DFT results

Calculations on zircon-type dysprosium arsenate with DD-r²SCANH (remark: 4f levels left out) yield a computed E_gap of 7.80 eV.

With r2SCAN, we obtain for Ag2Pd5Th (I4/mmm) a hyperbolic bandwidth of 0.00 eV, a chroma C* of 0.4, a lightness in CIE L*a*b* colour space of 78, a CIELAB a* of 0.00, a b* of 0.0 and a smallest principal plasma frequency ħω_p of 2.58 eV.

Calculations on Zn2SiTe4 (I-4) with r²SCAN+rVV10 yield a mean atomic volume of 29.1 Å3/atom.

With r2SCAN, we obtain for an AlMn6Si(0 1 0) slab (C2/m) a workfunction of 4.28 eV.

Calculations on stannite CZGS (I-42m) (gap: own, wavelength: 589, thickness: 500) with r²SCAN with independent particles and r²SCANh's gap, where absorption reaches 1 per μm yield a photon energy at α = 1 × 10⁴ cm⁻¹ of 1.58 eV.

With evGW0 from r²SCAN, we obtain for CaZrN2 (R-3m) a minimum direct band gap (evGW0) of 2.26 eV.

With r2SCAN, we obtain for Ti3SiN2 (P63/mmc) an ωp,mid/ωp,max (principal values) of 1, a flat-surface absorptance averaged over the solar spectrum of 35 %, a visible light transmission (VLT) at 10 nm film thickness of 24 %, a Q_LSP (−ε′/ε″) at 633 nm of 0.62, a reflectance at 633 nm of 69 % and a reflectance contrast between polarisations at 633 nm of 1 points.

With r2SCAN, we obtain for the (101) surface of MgHg2O3 (Cmc21) a γ_surf of 0.61 J m-2.

With r²SCAN with independent particles and HSE06's gap, at long wavelengths, we obtain for Rb3MgH5 (I4/mcm) an IPA birefringence Δn(0) in the static limit of 0.009 and a static refractive index in the independent-particle approximation of 1.63.

With r²SCAN+rVV10, we obtain for Rb4P2Se9 (C2/c) a BTE-calculated LTC along the a axis at 300 K using r2SCAN of 0.37 W/(m·K), a lattice thermal conductivity along the b axis at 300 K (BTE, r2SCAN) of 0.29 W/(m·K), a phonon thermal conductivity along the c axis at 300 K from r2SCAN Boltzmann transport calculations of 0.32 W/(m·K), a mean free path above which phonons carry half of the heat at 300 K (Boltzmann transport, r²SCAN) of 4.8 nm, a κL (avg., isotopically pure, 300 K, r2SCAN-BTE) of 0.33 W/(m·K) and a four-phonon contribution to the total scattering rate of heat-carrying phonons at 300 K (BTE, r2SCAN) of 21.2 %.

With r2SCAN, we obtain for Cs3AuO (P63/mmc) a calculated density of 5.38 g/cm³, a formation energy ΔEcp relative to the most competing phases of -21 meV atom⁻¹ and an energy of cohesion of 2.51 eV per atom.

Calculations on B2AsP (P-4m2) with HSE06 yield a magnetic moment of 0.00 μB per atom.